First-principles data

We ran r²SCAN+rVV10 on the reaction O-H* + O-GeF3* → (O)2GeF2* + HF (later ligand exchange; following O-H* + GeF4 → O-GeF3* + HF; the grafted Ge is bonded to one O and one OH of the surface) on a-SiO2 with 4.1 OH/nm² (1.45 nm² surface cell) (remark: one patch of a glass that a learned potential made) and found that its H-F distance at the transition state (a bond that the reaction forms) is 1.19 Å, its O-H distance at the transition state (a bond that the reaction breaks) is 1.19 Å, its Ge-F distance at the transition state (a bond that the reaction breaks) is 1.96 Å and its lower bound on the transition state's imaginary frequency is 753 cm-1.

When the reaction O-H* + WF6 → O-WF5* + HF (first ligand exchange) on (001) surface of monoclinic ZrO2, hydroxylated with 7.5 bridging OH per nm² (1.07 nm² supercell) is calculated with r²SCAN+rVV10, the H-F distance at the transition state (a bond that the reaction forms) is 1.12 Å, the W-O distance at the transition state (a bond that the reaction forms) is 2.01 Å, the O-H distance at the transition state (a bond that the reaction breaks) is 1.23 Å, the W-F distance at the transition state (a bond that the reaction breaks) is 2.18 Å and the lower bound on the transition state's imaginary frequency is 449 cm-1.